crystal	system	functional	remark	mean adsorption energy per O atom (O taken from gaseous H2O minus H2, negative if exothermic) [eV]
layer of atomic O on the Al/Ni-terminated NiAl(110) surface	oxygen coverage 5.7 nm⁻²	BEEF-vdW on rescaled rev-vdW-DF2 geometries	the same calculation in rev-vdW-DF2 missed its lab check on pure metals; metastable, as a structure with another adatom moved lies lower	-0.99